Simulation summary

SevenNet-0 (machine-learned potential) predicts that AgCuSn [I4/mmm] has a formation energy of 0.0 eV/atom.
LDA gives a 2D sheet of FeI2 [#164] (1 layer) (remark: not the ground state; doubtful: it includes the strain energy of another functional's geometry) a formation energy of -0.3 eV/atom.
GGA-PBEsol predicts that ordered SrSe0.75S0.25 [#221] (remark: doubtful: it includes the strain energy of another functional's geometry) has a formation energy of -2.1 eV/atom.
PBE+D3(BJ) gives a sheet of Sb4As3Br3 [C2/m] (1 layer) a formation energy of -0.2 eV/atom.
GGA-PBE gives Te3CrO12 [Pmm2] (remark: doubtful) a formation energy of -0.8 eV/atom.
MACE-MPA-0+D3(BJ) (machine-learned potential) predicts that a 2D sheet of SbScSe2Te [#160] (1 layer) has a formation energy of -0.8 eV/atom.
PBE+D3(BJ) gives a 2D sheet of S3Sb2 [#166] (1 layer) a formation energy of -0.3 eV/atom.
r²SCAN gives ordered SnSe0.625S0.375 [#8] (remark: doubtful: it includes the strain energy of another functional's geometry) a formation energy of -0.5 eV/atom.